DFT results

## La5Zn3 (I4/mcm)
DFT-r2SCAN results
E$_{form}$: -0.2 eV atom⁻¹

## Y6ZnTe3S2 (C2/m)
r²SCAN+rVV10 results
stiffness matrix element C$_{44}$: 58.1 GPa
stiffness matrix element C$_{55}$: 58.0 GPa
stiffness matrix element C$_{66}$: 44.1 GPa
stiffness matrix element C$_{15}$: -22.1 GPa
stiffness matrix element C$_{25}$: 21.9 GPa
stiffness matrix element C$_{35}$: -0.9 GPa